crystal, space group, case, method, remark, result
Ni2Al5, -, "(001) film, about 10 Å thick, with Ga for the outermost Al", HSE06, -, E_vac − EF 4.6 eV
Ni3Cu3Al2, P3m1, "Pd substituting for Ni (next to 12 Ni), 16.7% Pd", PBEsol, -, lattice parameter along the a axis 2.632 angstrom; unit-cell edge length c 16.12 angstrom; average distance from the dopant site to its 12 nearest neighbors 2.623 angstrom; ΔV_atom/V_atom 2.560 %
Ag₆CsRbS₄, "C2/m, monoclinic", -, PBEsol, -, mh* (harmonic average over directions) 0.540 m0; Hill shear modulus 7.57 GPa; aggregate Young's modulus Y (VRH) 18.93 GPa; maximum phonon frequency at Γ (simulation cell) 362.2 cm-1; Poisson's ratio (Hill) 0.250; isotropic aggregate VP 2.193 km/s
SrCaGe, P4/nmm, "(100) surface, 22.0 Å film", r2SCAN, -, ionisation energy 2.9 eV
Ru₂SiV, "P4/mmm, tetragonal", "substitutional chromium impurity at the vanadium site (Cr_V), site fraction 1/8", PBEsol, -, ΔE_sub 0.6 eV
InPd₃Sn₂, "Cmcm, orthorhombic", -, PBEsol, without LO-TO splitting, top zone-centre optical mode 225 cm-1
P₂Rh₂SSe, "P2₁, monoclinic", -, PET-OMAD-S+D3(BJ) (machine-learned potential), -, average volume per atom 15 Å³ per atom
CsSiTe3, Cc, "Bi substituting for Te (site 2 of 6), 1 in 24", PBEsol, doubtful, total magnetization of the cell 0.333 Bohr magnetons; largest local spin magnetic moment μ_spin 0.091 Bohr magnetons
(112̄0) CGaTi₆ surface, "R3̄, rhombohedral", 3.9 Å slab, r2SCAN, -, mean NN distance 2.120 angstrom; slab thickness between the outermost nuclei 2.896 angstrom; closest atom–atom distance 1.991 angstrom
HfGa2-type Al₂Ti, -, -, HSEsol, -, density of states within about 0.4 eV of the Fermi energy 0.321 states/eV per atom
Li₆P₂SeTe₇, "Pm, monoclinic", -, r2SCAN, -, mh* (harmonic average over directions) 0.892 m0; Hill shear modulus 7.95 GPa; aggregate Young's modulus Y (VRH) 21.24 GPa; maximum phonon frequency at Γ (simulation cell) 392.3 cm-1; Poisson's ratio (Hill) 0.336; isotropic aggregate VP 2.899 km/s
copper mercury iodide, "P4̄2m, tetragonal", "neutral iodine vacancy (VI), 28-atom supercell, elemental reference states", BLYP, doubtful: it includes the strain energy of another functional's geometry, defect formation enthalpy ΔHf 1.6 eV